With r2SCAN+rVV10, we obtain for a single Ti adatom on θ-TaN(0001) carrying a complete NH layer on the next N sites (remark: this method missed its lab check on barriers; it has partly or wholly broken a bond of the surface; the program warned about an electronic state; the slab's magnetism may be an artefact; an idealized termination) a minimum activation energy for surface diffusion by hopping of 1.754 eV.
Calculations on an isolated Ag adatom on Ir(111) under 1.5% biaxial tensile strain with DFT-PBEsol (remark: not checked against measurements) yield a minimum activation energy for surface diffusion by hopping of 0.125 eV.
With DFT-PBEsol, we obtain for a single adatom of W on the Rh(111) substrate capped with one pseudomorphic Ir layer (remark: not checked against measurements; the added element's arrangement is assumed) a minimum activation energy for surface diffusion by hopping of 0.600 eV.
With r2SCAN+rVV10, we obtain for an individual zirconium atom adsorbed on TiN(111) with a full oxygen adlayer continuing the nitrogen sublattice (remark: this method missed its lab check on barriers; an idealized termination) a minimum activation energy for surface diffusion by hopping of 1.156 eV.
Calculations on an individual Os atom on the (111) surface of Al with r2SCAN+rVV10 (remark: this method missed its lab check on barriers; it's partly embedded in the top layer) yield a minimum activation energy for surface diffusion by hopping of 0.369 eV and an E_exch, barrier for swapping with a top-layer atom of 0.062 eV.
Calculations on an isolated Pd adatom on the fully condensed, siloxane-capped α-quartz SiO₂(0001) surface with rev-vdW-DF2 (remark: the same calculation in r2SCAN+rVV10 missed its lab check on barriers) yield a minimum activation energy for surface diffusion by hopping of 0.065 eV.
With DFT-PBEsol, we obtain for isolated Ni(ads) on biaxially strained Cu(111) (ε = −3%, compressive) (remark: not checked against measurements; functionals disagree on its spin) a minimum activation energy for surface diffusion by hopping of 0.033 eV.
Calculations on an individual Si atom on the (110) surface of Nb with RPBE (remark: the same calculation in r2SCAN+rVV10 missed its lab check on barriers) yield a minimum activation energy for surface diffusion by hopping of 0.500 eV.